Crystal & Symmetry & Case & Method & Remark & Result & experimental value \\
\hline
lead fluoride (PbF$_2$) & P4$_1$2$_1$2, no. 92 & (001) surface plane, 12.1 Å film & HSE06@PBE & - & computed lowest direct band-gap energy E$_{dir}$ 5.619 eV & bulk PbF2 (CaF2 type, Fm-3m): band gap 5.0 eV (approximate) \\
sodium zinc tantalum oxide (Na$_2$ZnTaO$_4$) & P$\bar{6}$m2, no. 187 & neutral Ta monovacancy, 32-atom cell, from the pure elements & PET-OMat-S (machine-learned potential) & - & defect formation enthalpy ΔH$_f$ 3.61 eV & - \\
In$_3$GaPSb$_3$ & Amm2, no. 38 & - & MACE-MPA-0 (machine-learned potential) & - & bulk elastic modulus 44 GPa & - \\
MgZnO2 & Pmn21 & (100) surface, 9.8 Å film & r2SCAN+D3(BJ) & doubtful: it includes the strain energy of another functional's geometry & surface energy 1.55 J m⁻² & - \\
(001) scheelite-type ZrSiO$_4$ surface & - & 5.3 Å film & PET-OMAD-S+D3(BJ) (machine-learned potential) & - & surface energy 1.43 J m⁻² & - \\
(001) FeB-type TiSi surface & - & 7.4 Å film & PBE & doubtful: it includes the strain energy of another functional's geometry & surface energy 2.52 J m⁻² & - \\
Si3H & P-3m1 & sheet, 1 layer & LDA & - & conduction band minimum below the vacuum level 3.95 eV & - \\
lithium manganese niobium oxide (LiMnNbO$_4$) & P4$_3$22, no. 95 & N-for-O substitution (site 1 of 2), 1 in 16 & PBE & - & M$_{tot}$ per cell 19 Bohr magnetons & - \\
(11$\bar{2}$0) Ga$_2$NAs surface & R3m, no. 160 & 5.5 Å film & PBE+D3 & - & surface energy 0.61 J m⁻² & - \\
(11$\bar{2}$0) GaAlNAs surface & P3m1, no. 156 & 7.0 Å film & PBE & doubtful: it includes the strain energy of another functional's geometry & surface energy -0.10 J m⁻² & - \\
intermetallic Pt$_2$Ni & P$\bar{3}$m1, no. 164 & - & PBEsol & - & N(E) within ~0.2 eV of E$_F$ 1.534 states/eV per atom; Fermi velocity averaged over the Fermi surface 3.419 10⁵ m/s; spin polarisation near the Fermi level -48.13 %; highest spin magnetic moment among all atomic sites 0.878 Bohr magnetons & - \\
Sn$_2$SiGeO$_8$ & Pmmm, no. 47 & - & HSE06@PBE & - & computed VBM–CBM gap 2.98 eV & - \\